Calculated properties

a-InGaZnO4, Zn atom (bonded to 4 O; to 5 O without the defect; 2.20 Å from the defect) at an O vacancy (charge +2; the missing O was bonded to 1 In, 1 Ga and 2 Zn; nearest metals Zn at 2.2 Å, Zn at 2.4 Å, In at 2.4 Å, Ga at 3.0 Å and In at 3.6 Å) by LAK on r²SCAN geometries (remark: such values missed their lab check; a learned potential made the glass; includes a lasting rearrangement of the glass) -> C_Q(⁶⁷Zn) 28.2 MHz
one Pb atom on a suspended graphene membrane with two adjacent carbon atoms missing, adsorbed state, 70-atom supercell of the sheet by r²SCAN+rVV10 -> adatom-side work function 3.65 eV
gas-phase reaction Si(NEtMe)4 → Si(NEtMe)3 + NEtMe by a collision-limit estimate on r²SCAN-D4//PBE0-D3(BJ) (remark: not checked against measurements) -> upper limit of log10 k∞ (k∞ in s⁻¹) at 200 °C -20.0, upper limit of log10 k∞ (k∞ in s⁻¹) at 300 °C -12.8, upper limit of log10 k∞ (k∞ in s⁻¹) at 400 °C -7.8
single C atom inserted into amorphous Ta36Si14N50, in one cell, at the highest saddle of the easiest endless path, with nearby atoms N 1.42, Si 1.83, Ta 2.10, Ta 2.11, Ta 2.26 Å away, without zero-point energy by RPBE on rescaled r²SCAN geometries (remark: not checked against measurements; for H in metallic glasses such barriers are mostly above the measured ones; a learned potential made the glass) -> activation energy of permeation (per atom, from diamond) 2.76 eV